{"compound": "In₅Te₂SeS₂(112̄0) slab", "space_group": "No. 166", "system": "8.3 Å thin film", "method": "r2SCAN+SOC", "density of states within about 0.2 eV of the Fermi energy [states/eV per atom]": 0.338}
{"compound": "V4N3", "space_group": "I4/mmm", "system": "(100) surface, 8.1 Å film", "method": "DFT-PBEsol", "density of states within about 0.2 eV of the Fermi energy [states/eV per atom]": 0.788}
{"compound": "Ca₂SnO₄ (calcium orthostannate)", "space_group": "No. 55", "system": "Ge substitutional on Sn (Ge_Sn), substituted fraction x = 1/8", "method": "r2SCAN+rVV10", "substitutional energy [eV]": 0.51}
{"compound": "InYI₆", "space_group": "No. 5", "system": "sheet, 2-layer stack", "method": "HSE06+D3", "EA [eV]": 4.43}
{"compound": "SnHf₄Se₉Te", "space_group": "No. 8", "method": "r2SCAN+D3(BJ)", "calculated Eg (direct) [eV]": 0.653}
{"compound": "K2TaSnO6", "space_group": "Fm-3m", "method": "mBEEF", "density of states within about 0.4 eV of the Fermi energy [states/eV per atom]": 0.515}
{"compound": "TeO₃ (tellurium trioxide)", "space_group": "No. 167", "system": "Rh substitutional on Te (Rh_Te), substituted fraction x = 1/8", "method": "vdW-DF-cx", "remark": "doubtful: it includes the strain energy of another functional's geometry", "substitutional energy [eV]": 2.83}
{"compound": "GaIn₃As₄(112̄0) slab", "space_group": "No. 156", "system": "10.5 Å thin film", "method": "MVS", "EA [eV]": 3.65}